Ti3PtSi4 (Pm) / r2SCAN meta-GGA / cell length a 4.923 Å / b 3.712 Å / lattice parameter c 6.458 Å / mass per unit volume 6.348 g/cm3 / mean NN distance 2.465 Å / conventional unit cell angle β 91.17 °